First-principles data

Task: estimate the RPBE on rescaled rev-vdW-DF2 geometries result for inward diffusion of H at the TiN(100) surface (1.4 H atoms/nm², from its most stable site up to 2.15 Å deep to that 2.15 to 4.3 Å deep) (remark: not checked against measurements).
Answer: zero-point-exclusive overall barrier height 1.06 eV

Q: What does HSE06-D3(BJ)//r2SCAN+rVV10 give for the reaction O-H* + O-Ni(acac)* → (O)2Ni* + Hacac (later ligand exchange; following O-H* + Ni(acac)2 → O-Ni(acac)* + Hacac; the grafted Ni is bonded to one O, one OH and one Si of the surface) on OH-covered a-SiO2 with 4.1 OH nm⁻² (1.45 nm² cell) (remark: r2SCAN+rVV10 missed its lab check on barriers; a second program differs on some of this step's energies; a spin crossing wasn't calculated; a structure isn't fully relaxed; its electronic state is in doubt; one patch of a glass that a learned potential made; the path ends above the lowest product, and the step's own rise may be far lower)?
A: The overall energy barrier including desorption (largest rise from any state to a later one) is 2.80 eV.